DFT results

Q: What does r2SCAN give for CaRu<sub>2</sub>Sb<sub>3</sub> [#63]?
A: The distance between the nearest ruthenium and antimony atoms is 2.61 Å and the distance between the nearest calcium and antimony atoms is 3.13 Å.